Compound; Symmetry; Method; Heat of formation [eV per atom]; observed
Ti2CdN; R-3m, No. 166; r2SCAN meta-GGA; -1.09; -
Zr6TaIn3C6Bi2; P-3m1, No. 164; r²SCAN+rVV10; -0.72; -
Ti2Os3Si; Cmmm, No. 65; DFT (PBEsol); -0.64; -
Mg3Zn8SnTe12; P1, No. 1; HSEsol; -0.61; -
Au4Al3; I4/mmm, No. 139; r2SCAN meta-GGA; -0.36; -
W2As3S4; P312, No. 149; r²SCAN+rVV10; -0.59; -
Ca2Bi2O7; Imma, No. 74; r2SCAN meta-GGA; -1.86; -
Ca5Pb2O8; Immm, No. 71; HSE06 hybrid DFT; -2.27; -
Nb7C6Sb2; P-3m1, No. 164; r2SCAN meta-GGA; -0.55; -
BaHg3ZnTe5; P2_13, No. 198; r²SCAN+rVV10; -0.59; -
GaRuO4; P2_1/c, No. 14; r²SCAN+rVV10; -1.52; -
ordered Ga0.5Al0.5As; Pna2_1, No. 33; r²SCAN+rVV10; -0.51; -
MgBe2N2; P-3m1; r²SCAN+rVV10; -1.26; -
CoO2; R-3m; HSE06+D3; -0.80; -
MnWO4; P2/c; r2SCAN meta-GGA; -2.30; formation enthalpy = -1305.8 kJ/mol (monoclinic, 298 K)
In2GeTeSe; P3m1; r²SCAN+rVV10; -0.41; -